Computed values

Task: estimate the HSE06 result for interstitial O in amorphous In-Ga-Zn oxide (In:Ga:Zn = 3:1:1) (at a site where it rests at charge 0 as a peroxide ion, with O bonded to Ga at 1.89 Å, In at 2.23 Å, and O bonded to Zn at 2.03 Å, In at 2.24 Å) (remark: a learned potential made the glass; not checked against measurements, and a related check on crystals missed; the RPA puts such levels lower in energy; one site in one model).
Answer: (-2/0) CTL below the CBM 0.46 eV

Q: What does DD-r2SCAN give for a substitutional Ni impurity at the Y site in cubic Y<sub>2</sub>O<sub>3</sub> (ground-state structure at each charge state q) (remark: the supercell may bias an open shell's anisotropy; not checked against measurements)?
A: The slope of defect formation energy vs. (001) biaxial tensile strain, charge state -1, Fermi level at VBM is 70 meV/%, the minimum ∂E<sub>form</sub>/∂ε over orientations, uniaxial tension along [110] with lateral relaxation, charge state -1, Fermi level at E<sub>v</sub> is 11 meV/% and the upper limit over orientations of the formation energy vs. tensile strain slope, uniaxial stress along [110], charge -1, Fermi energy at the valence band edge is 46 meV/%.